PBE run on paraelectric LiNbO₃, -1% biaxial strain parallel to (0001) finished: strain normal to the (0001) plane = 0.750 %
PBE run on ordered Ge₀.₇₅Si₀.₂₅ (space group No. 166), +0.5% biaxial strain parallel to (0001) finished: strain normal to the (0001) plane = -0.174 %
r2SCAN run on GaAl2As3 (space group P3m1), +0.5% biaxial strain in the (0001) plane finished: strain normal to the (0001) plane = -0.229 %
PBE+D3(BJ) run on Bi₃Se₂Te (space group No. 164), -1.5% biaxial strain parallel to (0001) finished: strain normal to the (0001) plane = 1.760 %
r2SCAN run on wurtzite BP, +1% biaxial strain parallel to (0001) finished: strain normal to the (0001) plane = -0.076 %
PBE+D3(BJ) run on Pt₂Se₄Te₂V (space group No. 164), -1% biaxial strain parallel to (0001) finished: strain normal to the (0001) plane = 1.377 %
PBE run on MgS₂SeZn₂ (space group No. 156), -3% biaxial strain parallel to (0001) finished: strain normal to the (0001) plane = 2.036 %
PBE run on GdYO2 (space group R3m), -1% biaxial strain in the (0001) plane finished: strain normal to the (0001) plane = 0.755 %
PBE run on AlC₂Ta₃ (space group No. 194), -1% biaxial strain parallel to (0001) finished: strain normal to the (0001) plane = 0.646 %
PBE+D3(BJ) run on HfTe₂ (space group No. 164), +3.6% biaxial strain parallel to (0001) finished: strain normal to the (0001) plane = -1.679 %
PBE run on Ga₄Ni₃Pt (space group No. 146), +1.5% biaxial strain parallel to (0001) finished: strain normal to the (0001) plane = -1.490 %
PBEsol run on N₄Nb₃Ru (space group No. 156), +0.75% biaxial strain parallel to (0001) finished: strain normal to the (0001) plane = -0.822 %